According to SevenNet-0 (machine-learned potential), K2LuCeF8 in P4/mmm has an energy of formation of -3.63 eV per atom.
According to HSE06, Ga4CuIr3La2 in P-4m2 ((110) plane strained biaxially by +2%) has a calculated band gap of 0.00 eV.